DFT results

When the recoil ejection of H from the surface of Si(110), with one H on each top Si atom, then modified (added H: 4.8 per nm²) (kick along the outward normal to the H atom, which has 1 H-Si bond to the surface and is outermost, 1.25 nm² cell at 0 K, one trajectory after a recoil of 4.049 eV) is calculated with r²SCAN molecular dynamics, the rise of the H (at 2.03 fs) is 0.53 Å, the rise of the H (at 4.65 fs) is 1.05 Å, the rise of the H (at 8.5 fs) is 1.56 Å and the rise of the H (at 13.92 fs) is 2.05 Å.